Formula & Symmetry & Functional & Result \\
\hline
InAlO$_3$ & Cm & PBEsol & mass density 5.675 g/cm³; mean NN distance 1.898 angstrom; unit cell dimension a 12.04 angstrom; b lattice parameter 3.137 angstrom; cell length c 5.915 angstrom; β (conventional cell) 96.00 ° \\
BaSrBiSb$_5$ & P4/mmm & PBEsol & mass density 7.364 g/cm³; mean NN distance 3.423 angstrom; unit cell dimension a 4.980 angstrom; cell length c 9.482 angstrom; average distance from Bi to its 12 nearest neighbors 3.446 angstrom; average distance from Sb to its 12 nearest neighbors 3.470 angstrom \\
Zn$_4$Sn$_3$GeO$_{12}$ & Cm & PBE & mass density 4.433 g/cm³; mean NN distance 1.919 angstrom; unit cell dimension a 14.89 angstrom; b lattice parameter 5.953 angstrom; cell length c 10.34 angstrom; β (conventional cell) 133.9 ° \\
RuCoRh & P3m1 & PBEsol & mass density 11.62 g/cm³; mean NN distance 2.537 angstrom; average distance from Co to its 12 nearest neighbors 2.586 angstrom; average distance from Rh to its 12 nearest neighbors 2.626 angstrom \\
Ba$_2$CaHfZr$_2$O$_9$ & Amm2 & PBE & mass density 6.133 g/cm³; mean NN distance 2.199 angstrom; unit cell dimension a 4.183 angstrom; b lattice parameter 5.929 angstrom; cell length c 17.90 angstrom; average distance from Hf to its 6 nearest neighbors 2.088 angstrom \\
Sc$_4$SbAs$_3$Se$_8$Te$_4$ & R3m & r²SCAN+D3(BJ) & mass density 5.447 g/cm³; mean NN distance 2.723 angstrom; unit cell dimension a 7.845 angstrom; cell length c 28.63 angstrom; average distance from Sb to its 6 nearest neighbors 2.870 angstrom; average distance from As to its 6 nearest neighbors 2.792 angstrom \\
In3Al2GaZn3O12 & Cm & PBEsol & mass density 5.943 g/cm³; mean NN distance 1.954 angstrom; unit cell dimension a 5.679 angstrom; b lattice parameter 9.836 angstrom; cell length c 8.772 angstrom; β (conventional cell) 102.5 ° \\
Na3Ta2NbO9 & P-3m1 & PBE & mass density 5.871 g/cm³; mean NN distance 2.152 angstrom; unit cell dimension a 5.626 angstrom; cell length c 6.890 angstrom; average distance from Ta to its 6 nearest neighbors 1.990 angstrom; average distance from Nb to its 6 nearest neighbors 1.987 angstrom \\